DFT results

zinc-blende GaP in F-43m, Mo on Ga's site, charge -1, atom: P with 1 Mo at 2.34 Å and 3 Ga at 2.36 Å, 2.3 Å from the defect
functional: HSE06 ΔSCF on r2SCAN geometries
remark: such values missed their lab check, which had only other elements; one k-point can split like atoms by about 0.3 eV
core-level P 2p binding-energy shift (relative to the perfect crystal): -0.61 eV

cubic indium monophosphide in F-43m, Si_In-Mg_In associate, charge 0, atom: P with 1 Si at 2.27 Å, 1 Mg at 2.58 Å and 2 In at 2.60 Å, 2.3 Å from the defect
functional: HSE06 ΔSCF on r2SCAN geometries
remark: such values missed their lab check, which had only other elements; one k-point can split like atoms by about 0.3 eV
core-level P 2p binding-energy shift (relative to the perfect crystal): 0.14 eV